First-principles data

crystal; symmetry; case; theory; remark; result
amorphous Al₂O₃ with surface OH, after rearrangement; -; recoil ejection of H2O from the surface, kick along the outward normal to the group H2O as a whole, which has 1 O-Al bond to the surface and whose O lies 1.98 Å below the highest atom, 1.11 nm² cell at 0 K, one trajectory after a recoil of 1.923 eV; r2SCAN molecular dynamics; "may be off, as the trajectory didn't conserve energy well; a learned potential made the glass"; "sum of the sphere-projected local magnetic moments on the H₂O at 13.3 fs 0.00 μB; sum of the sphere-projected local magnetic moments on the H₂O at 31.3 fs 0.00 μB; sum of the sphere-projected local magnetic moments on the H₂O at 56.8 fs 0.00 μB; sum of the sphere-projected local magnetic moments on the H₂O at 86.8 fs 0.00 μB; sum of the sphere-projected local magnetic moments on the H₂O at 122.8 fs 0.00 μB; sum of the sphere-projected local magnetic moments on the H₂O at 161.8 fs 0.00 μB"
cleavage of SiH₄* into SiH₃* + H* on a NbSi₂(101̄2) slab terminated by Si and pre-covered by 7.8 CH₃O per nm²; -; 1.53 nm² cell; harmonic transition-state theory on optB88-vdW//rev-vdW-DF2; "the same calculation in rev-vdW-DF2 missed its lab check on clean surfaces' barriers; the surface itself rearranges; the layer rearranges into a higher form than its reference, and a lower one may exist; no saddle was found on the path"; "log₁₀(k_−1/s⁻¹), reverse step, per site with θ = 1 for each reacting adsorbate, T = 300 °C 9.5; log10 of the reactive sticking probability at 300 °C, assuming no blocking by the layer -8.1"
aluminum phosphide; F4̄3m, cubic; in tension along [110], other stresses relaxed; DFT-r2SCAN; -; "transverse strain perpendicular to the loading direction and to [001] at 1% tensile strain 0.0 %; transverse strain perpendicular to the loading direction and to [001] at 2.5% tensile strain 0.0 %; transverse strain perpendicular to the loading direction and to [001] at 5% tensile strain 0.0 %; transverse strain perpendicular to the loading direction and to [001] at 7.5% tensile strain 0.0 %; transverse strain perpendicular to the loading direction and to [001] at 10% tensile strain 0.0 %; transverse strain perpendicular to the loading direction and to [001] at 12.5% tensile strain 0.1 %"
I adatom on Si-terminated PtSi(011) (b < a < c setting) with 3.8 CH₃ nm⁻² preadsorbed; -; 1.58 nm² cell; r2SCAN+rVV10//rev-vdW-DF2; the same calculation in rev-vdW-DF2 missed its lab check on clean surfaces; "adsorption energy (negative values indicate binding) -2.98 eV; adsorption energy relative to that on the clean surface (positive = destabilized) -0.10 eV"